Simulation summary

Crystal; Symmetry; System; Method; Remark; Result
F6LiRh (01-12) surface; R-3, rhombohedral; top layer F, then 2 F, from the bulk band edges; HSE06; -; electron affinity 8.25 eV
MoO6Si2 (100) surface; C2/c, monoclinic; top layer O, then Mo, from the bulk band edges; HSE06; -; ionization potential 5.94 eV
Ga2LaNi; Cmmm, orthorhombic; neutral vacant Ga site, under Ga-rich growth conditions, 2a site at x = 0, y = 0, z = 0; r²SCAN; -; formation energy 2.09 eV
alumina; -; Pd_i migration, corundum, q=+2, unpaired electrons: 2; RPA+ on HSE06's orbitals; "If the spin changes on the way, to 0 unpaired electrons, the barrier in r2SCAN could be as low as 2.42 eV; If the spin changes on the way, to 0 unpaired electrons, the barrier in HSE06 could be as low as 2.41 eV; this method missed its lab check"; migration barrier (in all three dimensions) 3.18 eV
Ge2IrLaRh (001) surface; P4/nmm, tetragonal; top layer La, then Ir; r²SCAN; -; work function 1.89 eV
stannite copper cadmium tin sulfide; I-42m, tetragonal; Cd on the Cu site, at the allowed chemical potentials that minimize its formation energy; r2SCAN with HSE06 band edges; -; formation energy with Fermi level in mid gap 0.33 eV
YPS4; C2/m; -; r2SCAN+rVV10; -; "layer spacing in the crystal 6.24 Å; shortest contact between layers 3.55 Å"
F5LiTi; C2/c, monoclinic; Ta at the Ti position; HSE06; further charges may be stable; "transition level above valence band (+1/0) 5.67 eV; transition level below conduction band (+1/0) 0.70 eV"
rock-salt MgSe; Fm-3m; Zn on Mg's site, in the growth that favours it most; r2SCAN with HSE06 band edges; -; "formation energy with Fermi level at valence band top (charge +1) 0.70 eV; formation energy with Fermi level at valence band top (charge 0) 0.77 eV; formation energy with Fermi level at valence band top (charge -1) 3.69 eV; formation energy with Fermi level at valence band top (charge -2) 7.00 eV"
brannerite-type manganese metavanadate (10-1) surface; -; top layer O, then O and VO, from the bulk band edges; r2SCAN+U; -; ionization potential 6.37 eV
AsAuGe; C2, monoclinic; Sn at the As position, at the allowed chemical potentials that minimize its formation energy; r2SCAN with HSE06 band edges; -; "formation energy with Fermi level at valence band top (charge 0) 0.84 eV; formation energy with Fermi level at valence band top (charge -1) 0.85 eV"
antiperovskite Mn3RhN; Pm-3m; (111) surface, ending in half a plane of N over Mn3Rh; r²SCAN; -; tensile surface stress averaged over directions 0.8 N/m
CaAu2Si2; I4/mmm; (101) surface, ending in half a plane of Ca over Au; r²SCAN; -; outer atoms move out from slab middle (Ca) -0.26 Å
barium hexafluorostannate; R-3, rhombohedral; Al at the Sn position; r2SCAN with HSE06 band edges; further charges may be stable; "transition level above valence band (0/-1) 3.33 eV; transition level below conduction band (0/-1) 4.51 eV"
CuOSeY; P4/nmm, tetragonal; Mg at the Y position; r2SCAN with HSE06 band edges; -; "transition level above valence band (0/-1) 0.04 eV; transition level below conduction band (0/-1) 2.39 eV"
Al3GaN4 (10-1) surface; Cm, monoclinic; top layer GaAlN2, then Al2N2, from the bulk band edges; r²SCAN; -; electron affinity 2.06 eV